Computed values

We ran LAK on r2SCAN geometries on an O atom (bonded to 1 In and 2 Ga; 2.99 Å from the defect) at an O vacancy holding two H (charge 0; as two H on metals; the missing O was bonded to 1 In and 2 Ga; nearest metals Ga at 2.1 Å, In at 2.1 Å, Ga at 2.4 Å, Ga at 3.2 Å and In at 3.7 Å) in a-In–Ga–Zn–O with cation ratio In:Ga:Zn = 3:2:1 (remark: such values missed their lab check; a learned potential made the glass) and found that its quadrupole coupling C_Q of ¹⁷O is 4.92 MHz.
When the gas-phase dissociative ionization e⁻ + WCp2H2 → WCpH2 + Cp⁺ + 2 e⁻ is calculated with CCSD(T)//ωB97X-D3(BJ) (remark: not checked against measurements; a large triples correction; a ground state's spin is unsure), the thermochemical threshold energy at 0 K is 14.08 eV.
When the recoil ejection of Cl from the surface of NH2/NH-terminated a-Si3N4, reconstructed, then dosed with HCl at 3.4 nm⁻² (kick along the outward normal to the Cl atom, which has no covalent bonds to the surface and lies 1.36 Å below the highest atom, 1.16 nm² cell at 0 K) is calculated with PBEsol on r2SCAN geometries (remark: not checked against measurements; it's an ion on the surface but leaves neutral, so this includes moving an electron; a learned potential made the glass), the frozen-atom removal energy (to take neutral Cl far away with every atom frozen) is 5.34 eV.
We ran RPBE//rev-vdW-DF2 on the reaction Ni(dmap)2* + H* → Ni(dmap)* + Hdmap* on Ni/Si-terminated NiSi(111) precovered with 2.6 H per nm² (1.54 nm² cell, Hdmap: 1-dimethylamino-2-propanol, dmap: 1-dimethylamino-2-propoxide) (remark: the barrier may be far too high, as the path may not begin at the reactant's lowest pose; the clean surface's value is doubtful; the barrier may be too low, as DFT didn't follow the whole path; the clean surface was searched harder than the layer; the clean surface's cell may differ in width) and found that its energy of the transition state less that on the clean surface, both relative to the gas is 0.59 eV.
We ran CCSD(T)//ωB97X-D3(BJ) on the gas-phase ligand scrambling BH(CH3)2 + BH3 → 2 BH2CH3 (remark: not checked against measurements) and found that its reaction enthalpy at 298 K is 0.8 kJ/mol.
We ran r2SCAN ΔSCF on an N atom (bonded to 5 Ta at 2.11 to 2.28 Å; 2.5 Å from the defect's centre; in the electrode's outer plane) at interstitial O (1.9 Å into the amorphous HfO2 from the electrode's outer plane) in a stack of TaN(001)/a-HfO2/TaN(001) stack with 4.8 extra O atoms per nm² (remark: atoms' shifts narrowly missed their lab check; one small model of the interface; the stack has a lower, rebuilt form; includes a wider rearrangement of the stack) and found that its core-level N 1s binding energy (from the Fermi level, calibrated to one measured line) is 397.60 eV and its core-level N 1s binding-energy shift (relative to the mean line inside the electrode without the defect) is -0.42 eV.
When SiH2CH3 adsorbed on (100)-oriented, Co/Si-terminated CoSi after prior adsorption of 4.3 PF3 per nm² (cell cross-section 1.17 nm^2) is calculated with rev-vdW-DF2, the shortest bond from adsorbate Si to surface Co is 2.33 Å, the shortest bond from adsorbate Si to surface Si is 2.40 Å, the shortest bond from adsorbate H to surface Co is 1.58 Å, the longest C-H bond length within the adsorbate is 1.10 Å, the C-Si bond length within the adsorbate is 1.87 Å and the longest Si-H bond length within the adsorbate is 1.68 Å.
We ran r2SCAN meta-GGA on Sr on Hf's site next to interstitial Li in monoclinic HfO2 [P21/c] (charge -1) (remark: such values missed their lab check) and found that its initial-state O 1s binding-energy shift from the perfect crystal (one atom 0.5 Å from the defect's centre) is -0.50 eV, its initial-state O 1s binding-energy shift from the perfect crystal (one atom 2.5 Å from the defect's centre) is -0.46 eV, its initial-state O 1s binding-energy shift from the perfect crystal (one atom 2.6 Å from the defect's centre) is -0.09 eV, its initial-state O 1s binding-energy shift from the perfect crystal (one atom 2.8 Å from the defect's centre) is -0.44 eV, its initial-state O 1s binding-energy shift from the perfect crystal (one atom 3.0 Å from the defect's centre, the lower in value of 2 sorts there) is -0.64 eV and its initial-state O 1s binding-energy shift from the perfect crystal (one atom 3.0 Å from the defect's centre, the higher in value of 2 sorts there) is 0.03 eV.
When the reaction Ru(cymene)(tmm)* → Ru(cyclo[C(CH(CH3)2)CHCHC(CH2)CHCH])(tmm)* + H* on Ru(0001) precovered with 7.5 CO per nm² (1.59 nm² cell, cymene: p-cymene, tmm: trimethylenemethane) is calculated with RPBE//rev-vdW-DF2, the energy of the transition state less that on the clean surface, both relative to the gas is 2.15 eV.
When Lu-doped polar orthorhombic HfO2 (Pca2₁) with Lu on 6.25% of cation sites and charge-compensating vacancies on 1.56% of O sites ((111) film, ε_xx = ε_yy = +2%, single SQS cell (Hf30Lu2O63)) is calculated with DFT (PBEsol) (remark: not checked against measurements), the mean static permittivity (at fixed strain) is 25.2, the static permittivity normal to the film (at fixed strain) is 23.3, the mean optical permittivity is 5.06, the static permittivity along the long axis a (at fixed strain) is 21.2, the static permittivity along b (at fixed strain) is 27.1 and the static permittivity along the polar axis c (at fixed strain) is 27.3.
We ran LAK ΔSCF on r2SCAN geometries on an O atom (neighbours Ga at 1.87 Å (which has 4 O), Ga at 2.05 Å (3 O), In at 2.23 Å (6 O), In at 2.23 Å (6 O); 3.35 Å from the defect) at an O vacancy holding one H (charge -1; as H on metal; the missing O was bonded to 2 Ga and 1 Zn; nearest metals Ga at 1.6 Å, Zn at 1.7 Å, Ga at 1.9 Å, Ga at 2.9 Å and Zn at 3.4 Å) in amorphous In-Ga-Zn oxide (In:Ga:Zn = 1:3:2) (remark: not checked against measurements; a learned potential made the glass; it may ionize in a larger cell; metals trap two of the electrons, and in HSE06 such forms are almost never as stable as charge +1; without the cell's charged background, about 0.2 eV higher per unit of positive charge) and found that its core-level O 1s binding-energy shift (relative to its element's mean in the defect-free film) is -0.38 eV.
We ran G0W0@ωB97X-D3(BJ)//ωB97X-D3(BJ) on gaseous ZrMe (name: methylzirconium) (remark: not checked against measurements; a ground state's spin is unsure) and found that its binding energy of occupied level 7 (counted from the highest, with levels of like energy grouped) is 36.7 eV and its binding energy of occupied level 8 (counted from the highest, with levels of like energy grouped) is 37.6 eV.
We ran optB86b-vdW on r2SCAN geometries on vacancy-mediated Bi diffusion in W2C [P-31m] (substitutional on the W site, paired with V_W) (remark: the same calculation in r2SCAN missed its lab check) and found that its activation energy of diffusion at a fixed vacancy concentration is 1.94 eV.
We ran rev-vdW-DF2 on the band of the Ga-O stretch of OH bonded to Ga (one mode per cell) at the reacting site after the step O-H* + Si(OEt)4 → O-Si(OEt)3* + EtOH on amorphous InGaZnO4 surface model (OH coverage = 6.9 nm⁻²) (supercell cross-section 1.2 nm²) (remark: such values missed their lab check in r2SCAN+rVV10; one small patch, and a learned potential made the glass; the product may have lower forms) and found that its harmonic wavenumber is 656 cm-1.
When vacancy-mediated Hf diffusion in IrSi [Pnma] (Ir-site species + V_Ir pair, cell setting with b < a < c) is calculated with r2SCAN meta-GGA (remark: not checked against measurements; activation energies built on it missed their lab check), the migration barrier (along [010]) is 2.81 eV, the upper bound on the migration barrier (in all three dimensions) is 3.53 eV and the top of the highest hop in which the guest moves (above the lowest guest-vacancy pair) is 2.81 eV.
When substitutional Ru on the Sn site (Ru_Sn) in rutile SnO2 [P42/mnm] (charge +1, spin 3/2, about D2h symmetry) is calculated with DD-PBE0 on HSE06 geometries, the net spin on all the O atoms is 0.80 electrons, the net spin on all the Ru atoms is 2.17 electrons and the net spin on all the Sn atoms is 0.04 electrons.
We ran optB88-vdW//rev-vdW-DF2 on the reaction Al(N(CH3)2)(C2H5)* → Al(C2H5)* + N(CH3)2* on Al-terminated D023-ZrAl3(110) (remark: this method puts whole depositions too far uphill) and found that its reaction energy (each species adsorbed separately) is -0.03 eV.
We ran DD-RSH-CAM on the Pd interstitial (Pd_i) in AlSb (remark: a lower state may be missing; a further charge may be stable; this method missed its lab check) and found that its only stable charge is 0.00 e.
We ran TASK on Ga substituting for Al near the interface of Al2O3 on GaN(0001) (amorphous Al2O3 on GaN(000-1) (N face), interface no. 2, 4.9 Å from the interface into the Al2O3, site with 5 O nearest neighbours) (remark: one site in one model; one charge is only metastable; includes a wider rearrangement of the stack; the same calculation in HSE06 missed its lab check) and found that its transition level above valence band of GaN (0/-1) is 4.85 eV.
When SiI3CH3 adsorbed on Si/Ti-terminated Ti5Si3(0001) is calculated with rev-vdW-DF2 (remark: this method missed its lab check on binding energies; the program warned about an electronic state; some starts fell apart, so it may be short-lived), the harmonic free energy of adsorption at 10 Pa (200 °C) is -0.45 eV, the harmonic free energy of adsorption at 10 Pa (300 °C) is -0.18 eV and the harmonic free energy of adsorption at 10 Pa (400 °C) is 0.09 eV.
We ran ωB97M-V//ωB97X-D3(BJ) on the gas-phase oxidative addition Ru(Me-amd)2(CO) + CH4 → RuH(Me-amd)2(CH3)(CO) (Me-amd: N,N'-dimethylacetamidinate) (remark: this method missed its lab check on transition metals' reaction enthalpies; a species has a lower, rearranged form; the path may end in a higher isomer of the product) and found that its reaction enthalpy at 298 K is 80.7 kJ/mol, its Gibbs energy of reaction at 100 °C and 1 bar is 134.4 kJ/mol, its Gibbs energy of reaction at 200 °C and 1 bar is 148.2 kJ/mol, its Gibbs energy of reaction at 300 °C and 1 bar is 161.7 kJ/mol and its Gibbs energy of reaction at 400 °C and 1 bar is 174.8 kJ/mol.
We ran r2SCAN meta-GGA on the complex formed by the Cl interstitial and a Bi substitutional (Cl_i–Bi_Si) in Si (ground-state configuration in each charge state) and found that its lowest principal value of the elastic dipole (positive if it expands the crystal) (charge 0) is 15.3 eV, its middle principal value of the elastic dipole (positive if it expands the crystal) (charge 0) is 15.7 eV and its highest principal value of the elastic dipole (positive if it expands the crystal) (charge 0) is 29.1 eV.
When cleavage on the (0001) plane of Ga2O3 [R-3c] (corundum-type structure, cut between atomic planes 0.60 Å apart, with Ga outermost on both sides) is calculated with r2SCAN meta-GGA, the density of broken bonds is 27.8 per nm² and the longitudinal elastic stiffness along the plane's normal is 379 GPa.
We ran HSE06 ΔSCF on an N atom (bonded to 1 O at 1.49 Å and 2 Ga at 1.94 to 1.95 Å; bonded to the added O; 1.0 Å into the GaN from the interface at the Ga face (0001) of GaN) at a Ga dangling bond (backed by three N) with added O (charge +1; 0.3 Å into the GaN from the interface at the Ga face (0001) of GaN) in a stack of polar-oriented GaN with SiO2 overlayers (remark: atoms' shifts narrowly missed their lab check; one small model of the interface) and found that its core-level N 1s binding-energy shift (relative to the same atom without the defect) is 1.94 eV.
When adsorbed Nb(CH3) on the Si-terminated (10-12) surface of NbSi2 at a preadsorbed Si coverage of 9.8 atoms nm⁻² (cell cross-section 1.53 nm^2) is calculated with optB88-vdW//rev-vdW-DF2 (remark: the same calculation in rev-vdW-DF2 missed its lab check on clean surfaces), the formation energy (against Nb(s), CH4(g) and H2(g)) is -0.33 eV and the change in adsorption energy from the clean surface (positive if weaker) is -0.66 eV.
We ran r2SCAN meta-GGA on an O atom (bonded to 1 In and 3 Zn; 2.76 Å from the defect) at an O vacancy holding two H (charge +2; as one H on metal and a hydroxyl; the missing O was bonded to 3 In and 1 Zn; nearest metals Zn at 1.7 Å, In at 2.0 Å, In at 2.6 Å, In at 3.0 Å and In at 3.6 Å) in indium zinc oxide (amorphous, 1 In per 3 Zn) (remark: such values missed their lab check; a learned potential made the glass) and found that its quadrupole coupling C_Q of ¹⁷O is 3.08 MHz and its field-gradient asymmetry η is 0.57.
When an ordered monolayer of the carboxylic acid C7H6O2 (R-COOH → RCOO* + ½ H2, R = phenyl) on pristine Re(0001) (molecules packed at 5.08 per nm², 2 to a cell) is calculated with r2SCAN+rVV10 on rev-vdW-DF2 geometries (remark: this kind of calculation missed its lab check; such changes were mostly too negative), the change in work function on coating is -2.05 eV.
We ran r2SCAN with semicore states on a Ga atom (bonded to 4 O at 1.80 to 1.91 Å) in gallium zinc oxide (amorphous, 5 Ga per 1 Zn) (non-defective cell, melt-quench realization 6) (remark: such values missed their lab check; a learned potential made the glass) and found that its quadrupole coupling C_Q of ⁷¹Ga is -10.5 MHz.
When gaseous Sc(OH)(OEt)2⁺ (doublet, cation of: diethoxo(hydroxo)scandium) is calculated with ωB97X-D3(BJ), the Hirshfeld charge on the Sc atom is 0.94 e, the Hirshfeld charge on the hydroxo ligand is -0.20 e, the least positive Hirshfeld charge on one ethoxo ligand is -0.12 e, the most positive Hirshfeld charge on one ethoxo ligand is 0.38 e, the Hirshfeld spin population on the Sc atom is 0.01 and the Hirshfeld spin population on the hydroxo ligand is 0.01.
When CH3CHCHC(CH3)O* → CH3CCHC(CH3)O* + H* on Al/Cu-terminated θ-CuAl2(101) is calculated with harmonic transition-state theory on RPBE//rev-vdW-DF2, the log10 of the forward rate constant in s⁻¹ (200 °C) is 2.3, the log10 of the forward rate constant in s⁻¹ (300 °C) is 4.3, the log10 of the forward rate constant in s⁻¹ (400 °C) is 5.7 and the log10 of the reaction probability per collision from the gas (300 °C) is -10.0.
We ran rev-vdW-DF2//r2SCAN+rVV10 on the reaction O-Zr(NEtMe)3* + N2H4 → O-Zr(NEtMe)2(NHNH2)* + HNEtMe (co-reactant's ligand exchange; following O-H* + Zr(NEtMe)4 → O-Zr(NEtMe)3* + HNEtMe; the grafted Zr is bonded to one O and one OH of the surface) on α-cristobalite SiO2(101) with 4.9 single silanols per nm² (1.63 nm² cell) (remark: r2SCAN+rVV10 missed its lab check on barriers; a barrierless path may exist; a higher saddle may lie on the way; a lower path may exist) and found that its activation barrier (from the adsorbed state) is 0.77 eV and its transition-state energy (relative to the separated reactants) is -0.15 eV.
When the aqueous cleavage of the Si-O bond of Si-OH at a corner of the cage Si4O6, whose other corners bear H (a cluster model of SiO2) by water (microsolvated by 3 additional waters, in pure water, associative channel) is calculated with ωB97M-V/SMD//B3LYP-D4 (remark: this method missed its lab check), the gas-phase electronic part of the Gibbs energy barrier at 25 °C is -3.3 kJ/mol, the continuum solvation part of the Gibbs energy barrier at 25 °C is -7.4 kJ/mol, the zero-point part of the Gibbs energy barrier at 25 °C is 11.2 kJ/mol, the thermal enthalpy part of the Gibbs energy barrier at 25 °C is -3.1 kJ/mol and the entropic (-TΔS) part of the Gibbs energy barrier at 25 °C is 51.9 kJ/mol.